DFT results

[r²SCAN] Zn2CdMgO4 (P2/m), aluminum-for-cadmium substitution, sublattice concentration 1/4: calculated largest Eg near the Fermi energy = 1.382 eV, calculated occupied-unoccupied gap = 0.000 eV
[mBEEF] AuAsTe(010) surface (Cm), 8.0 Å slab: DOS within ~0.2 eV of EF = 0.325 states/eV per atom
[rVV10] HfS3 (P21/m), gallium-for-hafnium substitution, sublattice concentration 1/8: calculated largest Eg near the Fermi energy = 0.605 eV, calculated occupied-unoccupied gap = 0.063 eV [expt.: undoped HfS3 (ZrSe3 type, P21/m): optical gap = 2.8 eV (optical absorption)]
[GW (G0W0 from r2SCAN)] Y2ScAlO6 (C2/m), P substituting for O (3-fold site), 1 in 36: calculated largest Eg near the Fermi energy = 2.799 eV, calculated occupied-unoccupied gap = 2.184 eV
[GGA-PBEsol] Rh2Ti2La(100) surface (I4/mmm), 4.3 Å slab (remark: doubtful): DOS within ~0.2 eV of EF = 1.393 states/eV per atom
[GGA-PBEsol] Sc2Zn2Sn (P4/mbm): formation enthalpy = -0.49 eV/atom
[HSE] Au2Rh7La3 (C2/m), neutral vacant rhodium site (7-fold site), periodic cell with 36 atoms: DOS within ~0.4 eV of EF = 0.470 states/eV per atom
[GGA-PBEsol] PtPd3Se8 (R-3): bulk elastic modulus = 95 GPa